Computed values

[SevenNet-l3i5 (machine-learned potential)] HfTa2NbC4 in P4/mmm: heat of formation = -0.71 eV atom⁻¹
[r2SCAN meta-GGA] InAu5Al in P4/mmm: heat of formation = -0.22 eV atom⁻¹